Computed values

thorium monoarsenide (ThAs) (Fm-3m, #225)
functional: PBEsol, fully quasi-harmonic
mean linear thermal expansion coefficient at 300 K (full QHA, PBEsol): 7.0 10⁻⁶/K

Ni2ZrAl (Fm-3m)
functional: PBEsol, fully quasi-harmonic
mean linear thermal expansion coefficient at 300 K (full QHA, PBEsol): 12.4 10⁻⁶/K

CeAlSi2 (P-3m1, #164)
functional: PBEsol, fully quasi-harmonic
mean linear thermal expansion coefficient at 300 K (full QHA, PBEsol): 11.1 10⁻⁶/K